Calculated properties

Ta6Mn4CoPd in I4/mmm by DFT-r2SCAN → density of states within about 0.4 eV of the Fermi level 0.554 states/eV per atom, spin polarisation near the Fermi level 9.52 %, largest spin moment on one atom 1.700 μB
RbKAlF5 in Pmmm by SevenNet-0 (machine-learned potential) → bulk modulus 26 GPa
Hf2InC MAX phase, P = 16 GPa by DFT-r2SCAN → volume 16.0 Å³/atom
B1 CdO, -0.75% biaxial strain parallel to (110) by DFT-PBEsol → calculated band gap 0.00 eV [lab value: CdO (Fm-3m): optical gap = 2.29 eV (polycrystal, direct, Burstein-shifted, electron concentration 0.9 to 1.6e20 cm-3, photocurrent quantum yield spectra)]
Mn4S3Te in Cm, on the lattice of Cd4S3Te by HSE12s → calculated band gap 1.39 eV
Ga2AlN2As in P3m1 by DFT-r2SCAN → formation energy -0.51 eV/atom
Hg2Zn4S5Se in R3m, +1% biaxial strain parallel to (0001) by DFT-r2SCAN → energy relative to the unstrained cell 1.594 meV/atom, mean in-plane stress, positive in tension 1.139 GPa
Pb2SSe in I4_1/amd, P = 1 GPa by DFT-HSE06 → lattice constant a 6.039 Å, lattice constant c 12.07 Å, density 7.931 g/cm³, mean distance to the nearest neighbour 2.963 Å, shortest distance from S to its first shell of neighbours 2.944 Å, longest distance from S to its first shell of neighbours 3.020 Å
Hg2Zn3S2Te3 in R3m by Stillinger-Weber (force field) → volume 26.7 Å³/atom
ZnHfN2 in I-42d by WC → electron effective mass 0.61 m_e
Sc6N3SO2 in C2/m by MACE-MPA-0 (machine-learned potential) → formation energy -2.33 eV/atom
Zn3Se2Te in Imm2, -3% biaxial strain parallel to (001) by DFT-r2SCAN → static dielectric constant 9.7
blue gold (AuIn2), -0.5% biaxial strain parallel to (110) by DFT-r2SCAN → lowest optical phonon at the zone centre (negative if imaginary) 113.9 cm⁻¹
Co4Ga3Ge in P4/mmm by DFT-HSE06 (remark: doubtful) → volume 11.9 Å³/atom
Li2SiO3 in Cc by DD-r²SCANH+SOC → calculated smallest direct gap 9.709 eV
CdHe2HfF6 in Fm-3m by DFT-HSE06 → electron effective mass 0.78 m_e